Calculated properties

With r2SCAN, we obtain for Hf2Zr3Ga (P4/mmm) a calculated density of 8.951 g/cc, an average nearest-neighbour interatomic distance of 3.056 Å, a unit-cell edge length a of 3.199 Å, a lattice parameter c of 12.70 Å and an average nearest-neighbor distance at the 12-coordinate Ga site of 3.025 Å.

Calculations on MoVSSe3 (P3m1, #156) with r2SCAN+D3(BJ) yield a calculated density of 5.848 g/cc, an average nearest-neighbour interatomic distance of 2.463 Å, a unit-cell edge length a of 3.275 Å, a lattice parameter c of 12.71 Å and an average nearest-neighbor distance at the 6-coordinate V site of 2.473 Å.

With r2SCAN, we obtain for Cr2InGaO8 (Imm2) a calculated density of 5.572 g/cc, an average nearest-neighbour interatomic distance of 1.866 Å, a unit-cell edge length a of 6.395 Å, a length of lattice vector b of 6.461 Å, a lattice parameter c of 6.010 Å and an average nearest-neighbor distance at the 6-coordinate Cr site of 1.884 Å.

Calculations on C3Ge2Si (Imm2, #44) with r2SCAN yield a calculated density of 4.918 g/cc, an average nearest-neighbour interatomic distance of 1.788 Å, a unit-cell edge length a of 3.186 Å, a length of lattice vector b of 9.538 Å, a lattice parameter c of 4.654 Å and an average nearest-neighbor distance at the 4-coordinate C site of 1.859 Å.

With r2SCAN, we obtain for NbZr3Hf2N6 (P-6m2, #187) a calculated density of 9.585 g/cc, an average nearest-neighbour interatomic distance of 2.253 Å, a unit-cell edge length a of 3.133 Å, a lattice parameter c of 16.46 Å and an average nearest-neighbor distance at the 6-coordinate Zr site of 2.281 Å.

With r2SCAN, we obtain for InCu2Mg3 (P4/mmm, #123) a calculated density of 4.931 g/cc, an average nearest-neighbour interatomic distance of 2.771 Å, a unit-cell edge length a of 3.122 Å, a lattice parameter c of 10.87 Å and an average nearest-neighbor distance at the 14-coordinate Cu site of 2.935 Å.

Calculations on MgOsO4 (Pnc2) with r2SCAN yield a calculated density of 7.261 g/cc, an average nearest-neighbour interatomic distance of 1.892 Å, a unit-cell edge length a of 5.064 Å, a length of lattice vector b of 4.529 Å and an average nearest-neighbor distance at the 6-coordinate Os site of 1.910 Å.

With r2SCAN, we obtain for GaInZrY (P4mm, #99) a calculated density of 6.853 g/cc, an average nearest-neighbour interatomic distance of 3.034 Å, a unit-cell edge length a of 3.221 Å, a lattice parameter c of 8.518 Å and an average nearest-neighbor distance at the 12-coordinate Y site of 3.198 Å.